DFT results

We ran r2SCAN on Sc6Ga2N [Fm-3m] and found that its V/N is 18.8 Å^3/atom. We ran PET-OMat-S (machine-learned potential) on Au₂Ca₄Ge [R-3m, #166] and found that its softest optical mode frequency at q = 0 (negative if unstable) is 45.80 cm⁻¹. We ran TASK on a (100) slab of As₂Cu₂Sr (about 11 Å thick (on the ordered crystal's own axes), with Pd for the outermost Cu) and found that its electron work function is 3.71 eV. We ran HSE06 on the (10-10) surface of BiIn₅ [R32, #155] (9.9 Å film) (remark: doubtful: it includes the strain energy of another functional's geometry) and found that its surface energy σ is 0.30 J/m^2. When the (100) surface of CrAl4 [I4/m] (9.7 Å film) is calculated with PBEsol, the electron work function is 4.54 eV. We ran HISS on In substituting for Ag (InAg) in AgCu₂ [Fd-3m, #227] (1 in 8) and found that its DOS near EF (about ±0.4 eV) is 0.248 states/eV per atom. When a 2D form of FeO₆Pd₂ [P-31m, #162] (2 layers) is calculated with r2SCAN, the electron work function is 7.20 eV. When the (010) surface of YbBr2 [Pbcn] (8.1 Å film) is calculated with PBEsol, the E_vac − E_CBM is 2.85 eV.